Computed values

Crystal; Theory; Remark; 0 K thermochemical threshold energy [eV]
the gas-phase dissociative ionization e⁻ + CrMe2 → CrMe⁺ + CH3 + 2 e⁻; ωB97M-V//ωB97X-D3(BJ); not checked against measurements; 9.22
dissociation of an isolated TiF(OH)₂ molecule into Ti(OH)₂ and F⁻ upon capture of a free electron; PBE0-D3(BJ)//ωB97X-D3(BJ); not checked against measurements; 3.02
Br-atom loss on electron ionization of gaseous MoBr₂(CO)₂ (products: MoBr(CO)₂⁺ + Br + 2 e⁻); r2SCAN-D4//ωB97X-D3(BJ); "not checked against measurements; a ground state's spin is unsure"; 11.48
gas-phase dissociative ionization e⁻ + MoCp(allyl)(CO) → Mo(allyl)(CO)⁺ + Cp + 2 e⁻; PBE0-D3(BJ)//ωB97X-D3(BJ); "not checked against measurements; a ground state's spin is unsure"; 10.93
gas-phase DEA reaction e⁻ + BiH → Bi⁻ + H; r2SCAN-D4//ωB97X-D3(BJ); not checked against measurements; 1.11
gas-phase ion-pair formation e⁻ + AlMe2(AsH3) → AlMe(AsH3)⁺ + CH3⁻ + e⁻; ωB97M-V//ωB97X-D3(BJ); not checked against measurements; 8.72
gas-phase dissociative ionization e⁻ + WF6(SMe2) → WF5(SMe2) + F⁺ + 2 e⁻; r2SCAN-D4//ωB97X-D3(BJ); not checked against measurements; 21.82
Ta(NH₂)⁻ + NH₂ channel of dissociative attachment to Ta(NH₂)₂ in the gas phase; PBE0-D3(BJ)//ωB97X-D3(BJ); not checked against measurements; 4.04